First-principles data

formula & space group & functional & result \\
\hline
KBiMo$_2$O$_8$ & P-3m1 & r2SCAN meta-GGA & energy above the convex hull 50 meV per atom; atomization energy per atom 5.11 eV atom⁻¹; theoretical density 4.05 g cm⁻³; DFT+SOC formation energy -1.964 eV atom⁻¹ \\
NaNiCl4 & P-1 & r2SCAN+U+rVV10 & density-of-states mass m$_d$* for holes 3.8 m0; effective density of states for holes at room temperature 1.8e+20 cm^-3; spacing between the uppermost valence band and the next one of like spin 0.09 eV \\
SrLaZn$_4$ & Imm2 & r2SCAN meta-GGA & La NQCC (absolute value) 30.6 MHz; maximum lanthanum nuclear quadrupole resonance (NQR) frequency 5.95 MHz \\
CaAu11Al & C2/m & r2SCAN meta-GGA & 5d-projected electron count per Au site in the occupied bands 9.8; centre of gravity of the occupied Au 5d states with respect to the Fermi energy -4.52 eV; 3p-projected electron count per Al site in the occupied bands 2.6; centre of gravity of the occupied Al 3p states with respect to the Fermi energy -4.55 eV \\
YMoN$_3$ & P2$_1$/m & r2SCAN meta-GGA & modulus of rigidity 50.7 GPa; E 135 GPa; Poisson's ratio 0.33; theoretical density 4.91 g cm⁻³; hydrostatic bulk modulus 131 GPa; A^U 0.69 \\
Zr$_3$MnGa$_3$ & C2/m & r2SCAN meta-GGA & electric field gradient (EFG) V$_{zz}$ at manganese nuclei -2.39 ×10²¹ V/m²; EFG asymmetry parameter η at the Mn site 0.37; Mn NQCC (absolute value) 19.1 MHz; maximum manganese nuclear quadrupole resonance (NQR) frequency 5.58 MHz \\
Li$_2$MnCl$_6$ & P2$_1$/c & r2SCAN+U & average Bader charge of Li 0.92 e; average Bader charge of Mn 1.67 e; average Bader charge of Cl -0.58 e \\
C$_8$H$_{12}$ClN$_3$O & P-1 & HSE06 hybrid DFT & theoretical VBM–CBM gap 4.7 eV \\
Y2Sc3Rh2 & C2/m & r2SCAN meta-GGA & average Bader charge of Y 1.21 e; average Bader charge of Sc 1.03 e; average Bader charge of Rh -2.76 e \\
Mg$_8$Rh$_2$Ag & C2/m & r2SCAN meta-GGA & bare plasma frequency ω$_{pl}$ 4.90 eV; rms Fermi velocity ⟨v_F²⟩^(1/2) 7.33 ×10⁵ m/s; product of electrical resistivity ρ and carrier mean free path λ 15.6 ×10⁻¹⁶ Ω m²; ω$_p$,min 4.63 eV; largest principal value of ω$_p$ 5.04 eV; ρλ product along the best axis 14.4 ×10⁻¹⁶ Ω m² \\
Sr$_2$Cu(PO$_4$)$_2$ & C2/m & r2SCAN meta-GGA & band gap pressure coefficient 8.5 meV/GPa; theoretical volume deformation potential of the band gap a$_V$ -0.61 eV; theoretical direct-gap volume deformation potential a$_V$ -0.76 eV; logarithmic derivative of the magnetic moment with respect to volume 0.07; hydrostatic bulk modulus 71.7 GPa \\
Co$_7$Al$_3$ & C2/m & r2SCAN meta-GGA & magnetisation μ$_{0M}$ 1.08 T; spin polarization ratio at the Fermi level -37 % \\
BaMoO$_3$ & C222$_1$ & r2SCAN+U & 5p-projected electron count per Ba site in the occupied bands 5.9; DOS-weighted average of E − E$_{VBM}$ over occupied Ba 5p states -12.41 eV; 4d-projected electron count per Mo site in the occupied bands 3.8; DOS-weighted average of E − E$_{VBM}$ over occupied Mo 4d states -4.04 eV; 2p-projected electron count per O site in the occupied bands 5.0; DOS-weighted average of E − E$_{VBM}$ over occupied O 2p states -3.82 eV \\
MgZr$_4$Ag & P4/mmm & r2SCAN meta-GGA & unscreened Drude plasma energy 3.34 eV; energy of the lowest plasmon mode 13.23 eV; LSPR quality factor −ε′/ε″ (λ = 633 nm) 0.22; solar absorptance of an opaque sample 39 %; T$_{vis}$ of a 10 nm film 21 %; energy width ΔE of the hyperbolic window 0.00 eV \\
Y4InTe2 & Cmcm & r2SCAN+rVV10 & unscreened Drude plasma energy 2.05 eV; lowest principal unscreened plasma frequency 1.48 eV; energy of the lowest plasmon mode 13.78 eV; solar absorptance of an opaque sample 54 %; T$_{vis}$ of a 10 nm film 39 %; energy width ΔE of the hyperbolic window 0.00 eV \\
LiBa$_2$GaSe$_4$ & P2$_1$/m & r2SCAN+rVV10 & effective mass m$_n$* for electrons 2° away from the c axis 0.36 m0; electron effective mass at 2° from the normal to the bc plane 0.44 m0; effective mass of electrons along the crystallographic b axis 0.67 m0 \\